Computed values

| formula | symmetry | theory | remark | enthalpy of mixing ΔH<sub>mix</sub> from the I4/mmm end members MgLa<sub>2</sub>N<sub>2</sub> and ZnLa<sub>2</sub>N<sub>2</sub> [meV per atom] |
|---|---|---|---|---|
| La<sub>4</sub>MgN<sub>4</sub>Zn | Cmmm | PET-OMAD-S (machine-learned potential) | doubtful: the cell and its end members may not have kept one structure | 13.24 |